Formula  Symmetry  Functional  Remark  Mixing enthalpy with respect to Imma CaZrN2 and Imma SrZrN2 [meV/atom]
Sr3CaZr4N8  C2/m  MACE-MPA-0 (machine-learned potential)  doubtful: the cell and its end members may not have kept one structure  32.98